| formula | symmetry | theory | calculated direct gap E$_{g}$^dir [eV] |
|---|---|---|---|
| Sb2O5 | Pnma | HSE06 | 2.34 |